Simulation summary

Crystal & System & Functional & Remark & Resonance frequency for phonon scattering [THz] \\
\hline
4H-SiC & Sn-on-C substitution, 4H polytype, hexagonal (h) C site, charge +1, 1 unpaired electron & PBEsol (partly with r2SCAN force constants) + T-matrix & not checked against measurements; the defect's scattering is probably a little low; a weak resonance can come from the cell's size; leaves out scattering by the defect's spin or reorientation; rough, as its electronic state depends on the k-points; sensitive to a small gap between the defect's levels & 3.4 \\